Computed values

* ordered Sn0.0625Ge0.0625Si0.875 [P-42m], neutral vacant silicon site (Va_Si) (site 2 of 5), 32 atoms per supercell: DFT-LDA theoretical gap between filled and empty levels 0.000 eV
* phenacite-type germanium(IV) nitride, neutral vacant germanium site (Va_Ge), 42 atoms per supercell: HSEsol theoretical gap between filled and empty levels 1.576 eV, net spin moment of the cell 4 μB, largest spin moment on one atom 0.638 μB
* K2Sb2ZrS6 [P-3], neutral sulfur antisite on the antimony site (S_Sb), 33 atoms per supercell: HSE06@PBE theoretical gap between filled and empty levels 1.002 eV, net spin moment of the cell 1 μB, largest spin moment on one atom 0.164 μB
* Sn3GeS4Se4 [P-3m1], neutral germanium self-interstitial (Ge_i), 36 atoms per supercell: hybrid DFT (HSE06) theoretical gap between filled and empty levels 0.000 eV